Task: estimate the diffusion Monte Carlo on cohesion (with LDA's fixed nodes) result for diopside (CaMgO6Si2) (C2/c).
Answer: atomisation energy per atom calculated with diffusion QMC 6.15 eV per atom

Q: What does diffusion Monte Carlo on cohesion (with LDA's fixed nodes) give for Y6MgSi2S14 (P3)?
A: The atomisation energy per atom calculated with diffusion QMC is 5.38 eV per atom.

Q: What does diffusion Monte Carlo on cohesion (with LDA's fixed nodes) give for orthorhombic Al2O3 (Pbcn)?
A: The atomisation energy per atom calculated with diffusion QMC is 6.34 eV per atom.
When Al2O3 (phase not stated) is measured, the cohesive energy is 6.389 eV per atom (atomization enthalpy at 298 K, thermochemical cycle).

Q: What does diffusion Monte Carlo on cohesion (with LDA's fixed nodes) give for Ca(SCN)2 (C2/c)?
A: The atomisation energy per atom calculated with diffusion QMC is 5.16 eV per atom.

Task: estimate the diffusion Monte Carlo on cohesion (with LDA's fixed nodes) result for Sr2AlSbO6 (Fm-3m).
Answer: atomisation energy per atom calculated with diffusion QMC 5.471 eV per atom

Q: What does diffusion Monte Carlo on cohesion (with LDA's fixed nodes) give for triclinic C2H6TeSBr4 (P-1)?
A: The atomisation energy per atom calculated with diffusion QMC is 3.15 eV per atom.

Task: estimate the diffusion Monte Carlo on cohesion (with LDA's fixed nodes) result for cubic AlIn3P4 (P-43m).
Answer: atomisation energy per atom calculated with diffusion QMC 3.52 eV per atom

Q: What does diffusion Monte Carlo on cohesion (with LDA's fixed nodes) give for rhombohedral BaCN2?
A: The atomisation energy per atom calculated with diffusion QMC is 5.59 eV per atom.

Q: What does diffusion Monte Carlo on cohesion (with LDA's fixed nodes) give for Ca2Sb2O7 (Imma)?
A: The atomisation energy per atom calculated with diffusion QMC is 5.02 eV per atom.

Q: What does diffusion Monte Carlo on cohesion (with LDA's fixed nodes) give for orthorhombic NaC2H3N4·2H2O (Pnma)?
A: The atomisation energy per atom calculated with diffusion QMC is 4.08 eV per atom.

Task: estimate the diffusion Monte Carlo on cohesion (with LDA's fixed nodes) result for monoclinic B3LiS6Sr (Cc).
Answer: atomisation energy per atom calculated with diffusion QMC 4.63 eV per atom

Task: estimate the diffusion Monte Carlo on cohesion (with LDA's fixed nodes) result for trigonal CaMg2N2 (P-3m1).
Answer: atomisation energy per atom calculated with diffusion QMC 3.86 eV per atom

Task: estimate the diffusion Monte Carlo on cohesion (with LDA's fixed nodes) result for Ca3MgO4 (R-3m).
Answer: atomisation energy per atom calculated with diffusion QMC 5.337 eV per atom

Q: What does diffusion Monte Carlo on cohesion (with LDA's fixed nodes) give for Ba8As5H (I-4)?
A: The atomisation energy per atom calculated with diffusion QMC is 3.47 eV per atom.

Q: What does diffusion Monte Carlo on cohesion (with LDA's fixed nodes) give for α-O3SiSr (C2/c)?
A: The atomisation energy per atom calculated with diffusion QMC is 6.264 eV per atom.

Task: estimate the diffusion Monte Carlo on cohesion (with LDA's fixed nodes) result for Ba3SrSb2O9 (P-1).
Answer: atomisation energy per atom calculated with diffusion QMC 5.13 eV per atom

Task: estimate the diffusion Monte Carlo on cohesion (with LDA's fixed nodes) result for orthorhombic AsMgPSi (I212121).
Answer: atomisation energy per atom calculated with diffusion QMC 3.60 eV per atom

Q: What does diffusion Monte Carlo on cohesion (with LDA's fixed nodes) give for orthorhombic ClORb3 (Pnma)?
A: The atomisation energy per atom calculated with diffusion QMC is 2.88 eV per atom.

Q: What does diffusion Monte Carlo on cohesion (with LDA's fixed nodes) give for rhombohedral C6H12PN3 (R3m)?
A: The atomisation energy per atom calculated with diffusion QMC is 4.24 eV per atom.

Task: estimate the diffusion Monte Carlo on cohesion (with LDA's fixed nodes) result for monoclinic As2SeTe2 (P21/c).
Answer: atomisation energy per atom calculated with diffusion QMC 2.64 eV per atom

Q: What does diffusion Monte Carlo on cohesion (with LDA's fixed nodes) give for β-AlF6K3?
A: The atomisation energy per atom calculated with diffusion QMC is 4.593 eV per atom.

Task: estimate the diffusion Monte Carlo on cohesion (with LDA's fixed nodes) result for orthorhombic Cl2LiO4Sb3 (Amm2).
Answer: atomisation energy per atom calculated with diffusion QMC 3.81 eV per atom

Task: estimate the diffusion Monte Carlo on cohesion (with LDA's fixed nodes) result for orthorhombic CaIO2Sb (Cmcm).
Answer: atomisation energy per atom calculated with diffusion QMC 4.30 eV per atom

Task: estimate the diffusion Monte Carlo on cohesion (with LDA's fixed nodes) result for orthorhombic Cl3LiRb2 (Cmcm).
Answer: atomisation energy per atom calculated with diffusion QMC 3.46 eV per atom

Q: What does diffusion Monte Carlo on cohesion (with LDA's fixed nodes) give for orthorhombic K2O6S3 (Pnma)?
A: The atomisation energy per atom calculated with diffusion QMC is 3.99 eV per atom.

Task: estimate the diffusion Monte Carlo on cohesion (with LDA's fixed nodes) result for antifluorite Rb2Te (Fm-3m).
Answer: atomisation energy per atom calculated with diffusion QMC 2.55 eV per atom

Task: estimate the diffusion Monte Carlo on cohesion (with LDA's fixed nodes) result for rhombohedral Al2CS (R-3m).
Answer: atomisation energy per atom calculated with diffusion QMC 5.16 eV per atom

Task: estimate the diffusion Monte Carlo on cohesion (with LDA's fixed nodes) result for trigonal BrCl2K3 (P-3m1).
Answer: atomisation energy per atom calculated with diffusion QMC 3.29 eV per atom

Q: What does diffusion Monte Carlo on cohesion (with LDA's fixed nodes) give for tetragonal F6Rb3Y (I4/mmm)?
A: The atomisation energy per atom calculated with diffusion QMC is 4.691 eV per atom.

Q: What does diffusion Monte Carlo on cohesion (with LDA's fixed nodes) give for monoclinic FNZr (P21/c)?
A: The atomisation energy per atom calculated with diffusion QMC is 6.70 eV per atom.

Task: estimate the diffusion Monte Carlo on cohesion (with LDA's fixed nodes) result for Ca3AsN (Pm-3m).
Answer: atomisation energy per atom calculated with diffusion QMC 3.84 eV per atom

Task: estimate the diffusion Monte Carlo on cohesion (with LDA's fixed nodes) result for rhombohedral C2O6Rb2Sr (R-3m).
Answer: atomisation energy per atom calculated with diffusion QMC 5.33 eV per atom